Simulation summary

formula  space group  system  functional  calculated lowest direct bandgap [eV]
GeSiN2O  Cc  -  DFT (PBE)  3.656
AsBeLi  No. 129  -1% strain applied along the [100] axis  GW (G0W0@PBE)  1.931
ordered In1.5Ga0.5S3  No. 146  (0001) biaxial strain, ε = +1.5%  DFT (r2SCAN)  1.001
Li2Na2SSe  No. 160  -  HSE06@PBE  3.604